We ran DFT-HSE06 on Sn3As4 (No. 215) and found that its computed E_gap is 1.0 eV.
We ran HLE17 on Ga2Al2As3Bi (No. 35) and found that its computed E_gap is 0.3 eV.